First-principles data

Ba-Rh-Pd-Ga compound BaRhPd2Ga4 (R-3m), (11-20) slab, 6.4 Å thick layer | r2SCAN | work function: 3.73 eV
hafnium tantalum niobium nitride HfTa2NbN4 (P3m1), (11-20) slab, 7.5 Å thick layer | HSE06 (remark: doubtful: it includes the strain energy of another functional's geometry) | surface energy: 2.73 J/m2